| Formula | Symmetry | System | Functional | Remark | Result |
|---|---|---|---|---|---|
| gamma-MoC | #187 | - | PBE+SOC | - | DOS near EF (about ±0.2 eV) 0.221 states/eV per atom; average Fermi velocity 5.428 10⁵ m/s |
| L21 AuAgZn2 | - | - | revPBE | - | DOS near EF (about ±0.2 eV) 0.241 states/eV per atom; average Fermi velocity 14.44 10⁵ m/s |
| antiperovskite Mn3PdN | - | - | LDA | not the ground state | DOS near EF (about ±0.2 eV) 1.397 states/eV per atom; spin polarization P close to the Fermi level 24.46 %; maximum local spin moment 2.078 μB |
| Ti2PdAu | #25 | +0.75% axial strain in the [001] direction | PBE | - | DOS near EF (about ±0.2 eV) 1.122 states/eV per atom; average Fermi velocity 2.660 10⁵ m/s; strain energy per atom 0.488 meV per atom; longitudinal stress in uniaxial tension (+) or compression (−) 1.224 GPa |
| HfTa2C3 | P-3m1 | -1.5% uniaxial strain along [1-100], other dimensions held | PBEsol | - | DOS near EF (about ±0.2 eV) 0.274 states/eV per atom; strain energy per atom 4.905 meV per atom; longitudinal stress in uniaxial tension (+) or compression (−) -9.280 GPa |
| Ag2InSn | P3m1 | - | LDA | doubtful | DOS near EF (about ±0.2 eV) 0.372 states/eV per atom |
| Na4NiPdAs4 | #12 | - | PBEsol | - | DOS near EF (about ±0.2 eV) 0.178 states/eV per atom |
| AgCu | P3m1 | -2.25% biaxial strain in the (11-20) plane | AM05 | - | DOS near EF (about ±0.2 eV) 0.287 states/eV per atom; average Fermi velocity 11.04 10⁵ m/s |